First-principles data

According to DD-PBE0 on HSE06 geometries, B on Ga's site next to interstitial H in zinc-blende GaAs in F-43m (charge 0, spin 1/2, about C3v symmetry, nucleus: As with 4 Ga at 2.44 to 2.46 Å, 3.74 Å from the atom with the most spin, mean of 3 alike) has a ⁷⁵As nuclear quadrupole coupling constant of -3.38 MHz and a Voronoi spin population of the atom of 0.029 electrons.